Computed values

| formula | symmetry | case | theory | remark | surface energy σ [J/m²] | lab value |
|---|---|---|---|---|---|---|
| orthorhombic lanthanum gallate | Pnma | (001)-oriented surface, 5.5 Å film | PBE+D3 | doubtful: it includes the strain energy of another functional's geometry | 1.30 | - |
| Co2HfSi2 | I4/mmm | (100)-oriented surface, 3.7 Å film | DFT-PBEsol | - | 2.63 | - |
| FeNiTlS2 | I-4m2 | (100)-oriented surface, 3.7 Å film | DFT-PBE | not the ground state; doubtful: it includes the strain energy of another functional's geometry | 0.41 | - |
| TiSiO4 (titanium orthosilicate) | C2/m | (100)-oriented surface, 13.3 Å film | DFT-r2SCAN | - | 1.08 | - |
| Ni3Fe | Pmmn | (100) surface, 6.0 Å film | DFT-PBE | doubtful: it includes the strain energy of another functional's geometry | 2.36 | - |
| B2 ScAl | - | (110)-oriented surface, 11.8 Å film | SevenNet-l3i5 (machine-learned potential) | - | 1.07 | - |
| Pt2Ni3 | C2/m | (100)-oriented surface, 7.5 Å film | DFT-PBE | - | 2.05 | - |
| LaPt2Si2 | P4/nmm | (110)-oriented surface, 4.3 Å film | PET-MAD-S 1.6 (machine-learned potential) | - | 1.28 | - |
| CoPd | P63/mmc | (10-10)-oriented surface, 9.2 Å film | MACE-MPA-0 (machine-learned potential) | - | 1.47 | - |
| SiGe2N4 | P21/m | (010) surface, 6.0 Å film | DFT-PBEsol | - | 2.28 | - |
| ZnP2O6 (zinc metaphosphate) | C2/c | (001)-oriented surface, 9.5 Å film | vdW-DF-cx | doubtful: it includes the strain energy of another functional's geometry | 1.22 | - |
| LiPS3 | C2/m | (110)-oriented surface, 16.9 Å film | DFT-PBE | - | 0.04 | - |
| VFe2Co | P4/mmm | (110)-oriented surface, 8.1 Å film | MACE-MPA-0 (machine-learned potential) | - | 2.52 | - |
| hexagonal close-packed silver | - | (0001)-oriented surface, 4.7 Å film | DFT (LDA) | doubtful: it includes the strain energy of another functional's geometry | 1.15 | Ag (Fm-3m): mean surface energy = 1.14 J/m² (crystal-vapour) |
| NbP (niobium phosphide) | I41md | (110)-oriented surface, 4.7 Å film | DFT-PBE | doubtful: it includes the strain energy of another functional's geometry | 1.97 | - |
| La2OS2 | Pnma | (010)-oriented surface, 4.1 Å film | PBE+D3(BJ) | doubtful: it includes the strain energy of another functional's geometry | 0.89 | - |
| L12 Au3Cu | - | (111)-oriented surface, 6.9 Å film | PW91 | doubtful: it includes the strain energy of another functional's geometry | 0.72 | - |
| Ga3AsSb2 | Imm2 | (010)-oriented surface, 12.9 Å film | MACE-MPA-0 (machine-learned potential) | - | 0.41 | - |
| CoAl (cobalt aluminide) | R-3m | (11-20)-oriented surface, 9.4 Å film | DFT-PBEsol | - | 2.10 | - |
| GeSb2Te4 | R-3m | (10-11) surface, 11.0 Å film | PET-MAD-S 1.6 (machine-learned potential) | - | 0.22 | - |
| CoNiGe2 | Pmn21 | (010)-oriented surface, 21.3 Å film | DFT-PBE | - | 2.09 | - |
| rock-salt RbCl | Fm-3m | (001) surface, 6.7 Å film | DFT-PBE | - | 0.10 | - |
| ThAgPO | P4/nmm | (100) surface, 9.9 Å film | DFT-PBEsol | - | 1.56 | - |
| Ga2AlB2P5 | R3m | (11-20)-oriented surface, 7.2 Å film | DFT-PBE | - | 0.54 | - |